MACE-MPA-0 (machine-learned potential) gives CoNi5 (space group P4/mmm) (+0.8% uniaxial strain along [110]) an E_strain of 0.362 meV atom⁻¹ and a uniaxial stress (tension positive) of 1.334 GPa.
PET-OMat-S (machine-learned potential) gives In (space group I4/mmm) (+1.5% equibiaxial strain in (100)) an E_strain of 2.450 meV atom⁻¹ and an average of the two in-plane principal stresses (tension taken as positive) of 0.895 GPa.
LDA predicts that Sr2ZnTe2F2 (space group P-4m2) (+3.6% biaxial strain in the (100) plane) has an E_strain of 18.84 meV atom⁻¹ and an average of the two in-plane principal stresses (tension taken as positive) of 3.531 GPa.
r2SCAN gives carobbiite (KF) (+0.8% equibiaxial strain in (111)) an E_strain of 0.180 meV atom⁻¹ and an average of the two in-plane principal stresses (tension taken as positive) of 0.394 GPa.
revTPSS gives RbBrF2 (space group P63/mmc) (-1% biaxial strain in the (0001) plane) an E_strain of 1.064 meV atom⁻¹ and an average of the two in-plane principal stresses (tension taken as positive) of -0.178 GPa.
SevenNet-0 (machine-learned potential) gives Re1 Rh2 (space group Cmcm) (-1% equibiaxial strain in (010)) an E_strain of 1.845 meV atom⁻¹ and an average of the two in-plane principal stresses (tension taken as positive) of -1.968 GPa.
MACE-MPA-0 (machine-learned potential) gives wurtzite ZnO (space group P63mc) (-1.2% biaxial strain in the (10-10) plane) an E_strain of 1.997 meV atom⁻¹ and an average of the two in-plane principal stresses (tension taken as positive) of -2.137 GPa.
r2SCAN gives Al4 O7 Sr1 (space group C2/c) (+1% equibiaxial strain in (001)) an E_strain of 1.752 meV atom⁻¹ and an average of the two in-plane principal stresses (tension taken as positive) of 2.102 GPa.
r2SCAN+rVV10 predicts that C (space group R-3m) (applied [1-100]–[0001] shear of +2.4%) (remark: doubtful: the cell may not be fully relaxed) has an E_strain of -0.122 meV atom⁻¹ and a shearing stress of -0.101 GPa.
PBEsol predicts that Cd3 Mg2 S5 (space group Imm2) (biaxially strained by +2% in the (100) plane, cell otherwise fixed) has an E_strain of 7.628 meV atom⁻¹ and an average of the two in-plane principal stresses (tension taken as positive) of 2.471 GPa.
PBEsol predicts that BiNbO4 (space group C2/c) (+1% biaxial strain in the (001) plane) has an E_strain of 1.398 meV atom⁻¹ and an average of the two in-plane principal stresses (tension taken as positive) of 1.641 GPa.
PBEsol gives PbCl2 (space group P21/m) (+0.5% biaxial strain in the (100) plane) an E_strain of 0.144 meV atom⁻¹ and an average of the two in-plane principal stresses (tension taken as positive) of 0.158 GPa.